Formula	Space group	System	Theory	Result
Y4Ge7	P21	Sn substituting for Ge (site 2 of 7), 1 in 28	HSE06 hybrid DFT	computed gap between filled and empty levels 0.000 eV
AlSb	-	ruthenium substitutional on aluminum (RuAl), substituted fraction x = 1/16	r2SCAN meta-GGA	lattice constant a 6.164 Å; mean distance from the doped site to its 4 nearest neighbours 2.576 Å; change in volume per atom -0.621 %
Co$_{5}$Ga$_{2}$Mn (100)	I4/mmm	d$_{slab}$ = 6.0 Å	r2SCAN meta-GGA	net magnetic moment 1.42 μB/atom
CoCr$_{2}$O$_{4}$	I4$_{1}$/amd	gallium substitutional on cobalt (GaCo), substituted fraction x = 1/4	r2SCAN meta-GGA	net spin moment of the cell 16 μB; largest spin moment on one atom 2.945 μB
SSeSn	-	2D sheet	HSE12	electron affinity 4.98 eV
Cd$_{2}$SeTe$_{2}$Zn (100)	Cmc2$_{1}$	d$_{slab}$ = 13.2 Å	sX-LDA	computed band gap 1.94 eV
Cl$_{4}$LiTl	C2/m	2D sheet, 1L nanosheet	r2SCAN+D4	electron affinity 5.64 eV
Nb$_{2}$Ta$_{5}$	I4/mmm	-	DFT (PBEsol)	lowest optical phonon at the zone centre (negative if imaginary) 44.45 cm⁻¹